DFT results

Crystal	Space group	Case	Method	Remark	Result
gaseous Cu(CNMe)⁻	-	in loosely held pieces, anion of: (methyl isocyanide)copper	ωB97M-V//ωB97X-D3(BJ)	-	lowest-energy spin multiplicity 1
MgO	-	Mg-site B, charge state 0, 1 unpaired spin, B displaced from the lattice site, defect density 1e20 cm⁻³, RTA at 300 K	r2SCAN + T-matrix and Boltzmann transport	this method missed its lab check; leaves out scattering by the defect's spin or reorientation	frequency up to which the spectral thermal conductivity integrates to 50% of κ<sub>lat</sub> 5.3 THz; phonon mean free path (MFP) at which cumulative κ reaches 50% of the total 33 nm
NiSi	Pnma	randomly placed Pt atoms on Ni sites, 6.2 per 100 lattice sites, or 12% of the Ni sites	DFT (PBEsol)	-	ρ<sub>calc</sub> 7.05 g/cm^3; volumetric strain with respect to the ideal crystal with an equal number of sites (error bar of at least 0.5 percentage points) 3.4 %
amorphous HfO2 with 6.7 OH per nm²	-	reaction O-H* + HfCp(NMe2)3 → O-Hf(C5H5)(NMe2)2* + HNMe2 (HfCp(NMe2)3 = (cyclopentadienyl)tris(dimethylamido)hafnium) at a full inhibitor layer of butanethiol (bound by BuSH + OH* → C4H9S* + H2O; 3.3 per nm²), less one molecule per cell,, 1.19 nm² cell, gas at 10 Pa	transition-state theory on optB88-vdW//r2SCAN+rVV10	not checked against measurements; an unconfirmed saddle; one patch of a glass that a learned potential made; with estimated vibrations	Arrhenius activation energy for reaction from the adsorbed state (250 °C) 0.09 eV; log10 k<sub>fwd</sub> (k<sub>fwd</sub> in s⁻¹, adsorbed reactant) at 250 °C 10.7; log10 of the fraction of impinging molecules that react at 250 °C -0.6